Q: What does DFT (r2SCAN) give for an extra Bi atom in hydrogenated amorphous silicon carbonitride (SiCN:H) with 39% H (Fermi level at mid-gap) (remark: not checked against measurements; the glass is a bond-switching model)?
A: The most stable charge state is 0.00 e.